DFT results

Q: What does DFT (r2SCAN) give for interstitial O in amorphous InGaZnO4 of low density (5.24 g/cm³) (charge 0, as a peroxide ion, with O bonded to Ga at 1.93 Å, In at 2.14 Å, and O bonded to In at 2.24 Å, Zn at 2.31 Å, In at 2.31 Å) (remark: a learned potential made the glass)?
A: The d(O–O) is 1.450 Å, the ω_max of the defect (harmonic, host fixed) is 940 1/cm and the mean q_Bader of that O is -0.71 e.